Simulation summary

| crystal | space group | system | method | remark | result |
|---|---|---|---|---|---|
| reaction Ni(CH2CHCH2)(Cp)* → Ni(CH2CHCH)(Cp)* + H* on Ni-terminated δ-Ni2Si(100) (axes b < a < c) precovered with 2.9 N(CH3)2 per nm² | - | in-plane cell area 1.05 nm² | harmonic transition-state theory on rev-vdW-DF2 | this method missed its lab check on clean surfaces' barriers; the surface itself rearranges; the layer rearranges into a higher form than its reference, and a lower one may exist; may be too fast, as any rise to the separated fragments isn't counted | log10 of the reaction probability per collision from the gas (300 °C, if the layer doesn't block it) -0.5 |
| protonolysis reaction Ta(OH)Cl₄(g) + H₂O(g) → Ta(OH)₂Cl₃(g) + HCl(g) | - | - | ωB97X-D3(BJ) | - | activation entropy at 298 K and 1 bar (from separated reactants, singlet path) -153.1 J/(mol K); zero-point contribution to the activation enthalpy (from separated reactants, singlet path) -3.3 kJ/mol |
| Sb cluster with 5 atoms on Pt(111) | - | prior to any reaction with the substrate | RPBE | the same calculation in r2SCAN+rVV10 missed its lab check; a larger cell may hold a lower, longer shape | energy of the heaped or upright form less the flat-lying form 2.14 eV |
| CCHCC* → CHCC* + C* on aluminum/copper-terminated θ-CuAl₂(101) | - | - | harmonic transition-state theory on r2SCAN+rVV10//rev-vdW-DF2 | the same calculation in rev-vdW-DF2 missed its lab check on barriers; the surface itself rearranges | log10 of the forward rate constant in s⁻¹ (200 °C) 3.6; log10 of the forward rate constant in s⁻¹ (300 °C) 5.4; log10 of the forward rate constant in s⁻¹ (400 °C) 6.6; log10 of the backward rate constant in s⁻¹ (300 °C, per site at unit coverages) 3.5 |
| the reaction Ir(CH2CHCH2)3* + H* → Ir(CH2CHCH2)2* + CH3CHCH2* on Ir(100) | - | - | harmonic transition-state theory on rev-vdW-DF2 | this method missed its lab check on barriers; only an estimate, as no saddle converged | log10 of the forward rate constant in s⁻¹ (200 °C, per site at unit coverages) 9.0; log10 of the forward rate constant in s⁻¹ (300 °C, per site at unit coverages) 9.6; log10 of the forward rate constant in s⁻¹ (400 °C, per site at unit coverages) 10.1; log10 of the backward rate constant in s⁻¹ (300 °C, per site at unit coverages) -21.5 |
| InP (indium phosphide) | - | In(P), charge 0, spin 1, about C3v symmetry, nucleus: P with 4 In at 2.55 to 2.56 Å, 8.37 Å from the atom with the most spin, mean of 6 alike | DD-PBE0 on HSE06 geometries | - | net spin on the atom (in its Voronoi cell) 0.018 electrons |
| lone Os adatom at a B-type step edge on the Os(0001) surface | - | - | transition-state theory on r2SCAN+rVV10 | this method missed its lab check on barriers | rate per path of hopping on the terrace (25 °C) 0.18 s⁻¹; rate per path of hopping on the terrace (100 °C) 86 s⁻¹; rate per path of hopping on the terrace (250 °C) 97000 s⁻¹; rate per path of hopping on the terrace (400 °C) 4.8e+06 s⁻¹ |
| reaction Sc(Me-amd)Cp2* → Sc(CH3NC(CH3)NCH2)Cp2* + H* on Al/Sc-terminated Al3Sc(111) precovered with 2.0 (Cp) per nm² | - | 2.03 nm² cell, Me-amd: N,N'-dimethylacetamidinate | rev-vdW-DF2 | - | C-H distance in the transition state (breaking bond) 1.99 Å; magnitude of the transition state's imaginary frequency (rigid slab) 254 cm-1; net Bader charge on the adsorbate in the transition state -0.48 e; zero-point correction to the forward barrier -0.18 eV |
| Rh(Me-amd)(CO)2 adsorbed on Rh(111) precovered with 11.4 Al per nm² | - | 1.57 nm² cell, Me-amd: N,N'-dimethylacetamidinate | optB88-vdW//rev-vdW-DF2 | the same calculation in rev-vdW-DF2 missed its lab check on clean surfaces; the surface itself rearranges; the layer rearranges into a higher form than its reference, and a lower one may exist; an adsorbed state may be short-lived; it may split as it lands; the layer has a lower arrangement that the search missed; the search may have missed a lower arrangement of the layer | adsorption energy (negative if bound) -3.75 eV |
| amorphous InGaO_x (In/Ga = 1/2) | - | O atom (bonded to 3 Ga; 3.36 Å from the defect) at interstitial H (charge -1; as H on metal; nearest metals Ga at 1.7 Å, Ga at 1.9 Å, In at 3.3 Å, Ga at 3.4 Å and Ga at 3.4 Å) | r2SCAN | not checked against measurements; a learned potential made the glass; usually not the lowest form at this charge; without the cell's charged background, about 0.2 eV higher per unit of positive charge; with the core hole its sign may differ | initial-state O 1s binding-energy shift (relative to its element's mean in the defect-free film) 0.82 eV; initial-state O 1s binding-energy shift (relative to the same atom without the defect) -0.01 eV |
| clean ZrN(100) surface | - | ordered monolayer of the amine C8H19N (R-NH2 → RNH2*, R = octyl) | rev-vdW-DF2 | this kind of calculation missed its lab check | packing density with the lowest energy per molecule (out of 3.18, 3.82 and 4.77) 3.18 molecules/nm² |
| Nb_3 cluster on the clean Ta-terminated θ-TaN(0001) surface | - | most stable configuration found, no reaction with the surface | r2SCAN+rVV10 | this method missed its lab check; the program warned about an electronic state; the slab's magnetism may be an artefact | binding energy per atom against isolated adatoms (positive if bound) 0.24 eV; energy to detach one atom as an isolated adatom 0.21 eV; energy per atom relative to the bulk metal 0.39 eV; binding energy per atom against free atoms (positive if bound) 6.37 eV |
| amorphous InZnO_x (In/Zn = 5/1) | - | O atom (bonded to 2 In and 2 Zn; 3.79 Å from the defect) at an O vacancy holding one H (charge +1; as H on metal; the missing O was bonded to 3 In; nearest metals In at 2.0 Å, In at 2.0 Å, In at 2.2 Å, Zn at 3.3 Å and In at 3.6 Å) | r2SCAN | such values missed their lab check; a learned potential made the glass | quadrupole coupling C_Q of ¹⁷O 3.55 MHz; field-gradient asymmetry η 0.40 |
| isolated Mo adatom on the single-layer Cu0.75Mo0.25/Cu(111) surface alloy | - | - | transition-state theory on r2SCAN+rVV10 with PBEsol's prefactor | not checked against measurements; functionals disagree on its spin; the added element's arrangement is assumed | rate per path of hopping in the easiest direction (25 °C) 35000 s⁻¹; rate per path of hopping in the easiest direction (100 °C) 1.5e+06 s⁻¹; rate per path of hopping in the easiest direction (250 °C) 1.1e+08 s⁻¹; rate per path of hopping in the easiest direction (400 °C) 1.2e+09 s⁻¹ |
| V–O bond cleavage in VO(OH)₂-OVO(OH)₂ (a cluster model of V₂O₅) by HF together with H₃O⁺ in aqueous solution | - | via initial addition of the incoming ligand to the metal, 1 M etchant as a preformed complex, 3 added explicit waters | r2SCAN-D4/SMD//B3LYP-D4 | this method missed its lab check; no saddle was found, so a constrained structure stands in for it; a structure keeps a stray imaginary mode; includes the metal's uptake of water; the metal may hold too few waters; forms with a further bridge, which can be much lower, were left out | Gibbs energy of the second transition state relative to the separated reactants (V-O breaks, 25 °C) 48.6 kJ/mol |
| antipolar orthorhombic Pbca Hf₀.₅Zr₀.₅O₂ with a scandium cation fraction of 12.5% and a compensating oxygen-vacancy concentration of 3.12% of O sites | - | +2% biaxial strain relative to the polar phase's (111) plane, lowest-energy orientation for this phase, one Hf₁₄Zr₁₄Sc₄O₆₂ SQS cell | r2SCAN+rVV10 | - | effective coordination number of O 3.4; mean bond length of O 2.144 Å |
| the reaction Al(C2H5)(MeCp)* → Al(C2H5)* + (MeCp)* on Al-terminated D023-ZrAl3(110) | - | - | optB88-vdW//rev-vdW-DF2 | the same calculation in rev-vdW-DF2 missed its lab check; no saddle, as the path falls straight to the products; the top lies below the separated reactants or products | energy of the proposed path's top above the adsorbed reactant -0.05 eV |
| Ti₂AlC | #194 | Sn(C) | r2SCAN | not checked against measurements | solution energy (against bulk Sn and diamond) 7.49 eV |
| aqueous cleavage of the Si-O bond of Si(OH)3-OAl(OH)3⁻ (a cluster model of a silicate of Al) by F⁻ | - | 3 additional explicit H₂O, etchant at 1 mol L⁻¹, associative reaction path | ωB97M-V/C-PCM//B3LYP-D4 | this method missed its lab check; continuum solvation is poor at so high a charge; the metal has fewer neighbors than in many solids, so may react far more easily than its film; the metal may hold too few waters; forms with a further bridge, which can be much lower, were left out | Gibbs energy barrier at 25 °C (largest rise from the reactants or any minimum reached first) 89.3 kJ/mol; log10 of the Eyring rate per bond in s⁻¹ (25 °C, 1 mol/L of etchant) -2.9 |
| Y_W in a-Ru₄₆W₂₈N₂₆ | - | sample mean, one value per site | RPBE on r2SCAN geometries | not checked against measurements; a learned potential made the glass; only 2 sites gave a value | substitution energy (against bulk Y and bulk W) -1.22 eV |
| aqueous conversion of [WCl2(OH)3(H2O)]⁻ (octahedral, triplet) to [WCl2(OH)3]⁻ (trigonal bipyramidal, triplet) | - | stoichiometry completed with H₂O(l) | r2SCAN-D4/SMD//B3LYP-D4 with no outer waters | not checked against measurements | standard Gibbs energy change at 25 °C -2.5 kJ/mol |
| zircon (ZrSiO₄) | - | Va(Si)–P(Si) complex, q = 0, point group Cs | r2SCAN | - | mean distance from P to 4 O neighbours (for the defect's P) 1.540 Å; bond length O-O (at the defect) 1.312 Å; net spin moment 1 μB |
| an O vacancy near the interface of HfO2 on GaN(0001) | - | 3.7 Å into the amorphous HfO2 from interface 1, the Ga face, (0001), of GaN against HfO2, at a site bonded to 3 Hf | HISS | one site in one model; shallow levels aren't counted; includes a wider rearrangement of the stack; a lower structure may be missing | stable charge across the gap of GaN 2 e |
| NiSi (nickel monosilicide) | #62 | Cr(Ni) | PBEsol on r2SCAN geometries | - | magnetic moment of Cr 0.49 μB |